First-principles data

## rupture of the Si–N bond of Si(OH)₂F-NHSiH₃ (a molecular model of silicon nitride) by the OH⁻ anion together with the N(CH₃)₄⁺ cation in water, 3 further explicit waters, etchant at 1 mol/L, its parts already together, associative path
LC-ωPBE-D3(BJ)/SMD//B3LYP-D4 results
remark: this method missed its lab check; the change with temperature is unreliable; ωB97M-V's Si-N barriers are far below those from measured etch rates
log10 of the pseudo-first-order Eyring rate constant per bond in s⁻¹ at 80 °C and 1 mol/L preassociated etchant: 2.6

## rearranged form of amorphous SiO2 with OH, one impact of a neutral 25 eV Ar atom, incident along the normal, on a line that passes 1.06 Å from O 2.2 Å below the top and 1.50 Å from Si 2.4 Å below the top, slab at 0 K
r2SCAN molecular dynamics results
remark: the total energy wasn't well conserved; one trajectory, not a mean; a learned potential made the glass
largest recoil energy imparted to any one oxygen atom of the target: 6.33 eV
largest recoil energy imparted to any one silicon atom of the target: 1.01 eV
largest recoil energy imparted to any one hydrogen atom of the target: 0.35 eV

## ZnEt₂ on the pristine GaP(110) surface, coverage 0.80 per nm², reacted: split into ZnC2H5 (on P) and C2H5 (on Ga), 1 Zn-C bond opened
ωB97M-V//r2SCAN+rVV10 results
remark: the same calculation in r2SCAN+rVV10 missed its lab check; other products may be lower
energy of reactive adsorption from the gas phase, negative for exothermic adsorption: -1.80 eV

## CH₃CH(CH₃)OH* dissociation to CH₃C(CH₃)OH* and H* on the Mo(110) surface with 2.3 preadsorbed EtCp ligands per nm², 1.75 nm² cell
harmonic transition-state theory on RPBE//rev-vdW-DF2 results
remark: may be too fast, as any rise to the separated fragments isn't counted; the reactant is unbound in this method, so this means little
log10 of the forward rate constant in s⁻¹ at 200 °C: -2.9
log10 of the forward rate constant in s⁻¹ at 300 °C: -0.2
log10 of the forward rate constant in s⁻¹ at 400 °C: 1.7